According to DFT-HSE06, a pair made of a zirconium substitutional on hafnium and interstitial fluorine in baddeleyite-type hafnium oxide (remark: the host may rearrange around Zr_Hf–F_i(0); Zr_Hf–F_i can rearrange into a lower defect; the host may rearrange around F_i(0); F_i can rearrange into a lower defect) has an Eb for (Zr_Hf-F_i)⁰ from Zr_Hf⁰ + F_i⁰ (positive = bound) of 0.05 eV.